DFT results

Crystal & Symmetry & Case & Theory & Remark & Defect formation energy E^f for a mid-gap Fermi level [eV] \\
\hline
quartz (SiO2) & P3_221, trigonal & As_O, in the growth that favours it most & r²SCAN with HSE06 band edges & further charges may be stable & 2.88 \\
BaBiBS4 & C2/m, monoclinic & V_S, site 4i at 0.34 0 0.95, in the growth that favours it most & r²SCAN with HSE06 band edges & - & 0.75 \\
Cu2MgSiSeS3 & Cm, monoclinic & V_Cu, in the growth that favours it most & r²SCAN with HSE06 band edges & - & 0.10 \\
zincospiroffite (Zn2Te3O8) & - & V_O, site 8f at 0.08 0.09 0.35, in the growth that favours it most & r²SCAN with HSE06 band edges & further charges may be stable & 1.33 \\
SrSc2O4 & Pnma, orthorhombic & F_O, site 4c at 0.38 0.25 0.52, in the growth that favours it most & r²SCAN with HSE06 band edges & further charges may be stable & -1.17 \\
K5AuP2 & P63/mmc & Er on Au's site, in the growth that favours it most & r²SCAN+rVV10 with HSE06 band edges & - & 3.05 \\
Zn2TeSe & R3m & Li on Zn's site, site 3a at 0 0 0.49, in the growth that favours it most & r²SCAN+rVV10 with HSE06 band edges & - & -0.15 \\
Cu2InAlS4 & I-4 & Si on Al's site, in the growth that favours it most & r²SCAN with HSE06 band edges & further charges may be stable & 0.39 \\
CuAu-ordered GaAlAs2 & P-4m2 & As on Al's site, in the growth that favours it most & r²SCAN with HSE06 band edges & - & 1.48 \\
Mg2CdO3 & P-3m1 & Al on Mg's site, in the growth that favours it most & r²SCAN with HSE06 band edges & further charges may be stable & -0.40 \\
Cd4ZnS5 & R3m & S vacancy, site 3a at 0 0 0.45, in the growth that favours it most & r²SCAN with HSE06 band edges & further charges may be stable & 0.74 \\
SrMgB2O5 & P21/c & La on Sr's site, in the growth that favours it most & r²SCAN with HSE06 band edges & - & -0.43 \\
high-BaSi2O5 & - & V_O, site 4e at 0 0.77 0.25, in the growth that favours it most & r²SCAN with HSE06 band edges & further charges may be stable & 0.30 \\
Cu2CdSiSe2S2 & C2, monoclinic & N_S, in the growth that favours it most & r²SCAN with HSE06 band edges & further charges may be stable & 2.54 \\
ZnRh2Se4 & Fd-3m, cubic & V_Rh, in the growth that favours it most & r²SCAN with HSE06 band edges & - & 2.04 \\
CsTmZnSe3 & Cmcm & Tm vacancy, in the growth that favours it most & r²SCAN+rVV10 with HSE06 band edges & further charges may be stable & 1.03 \\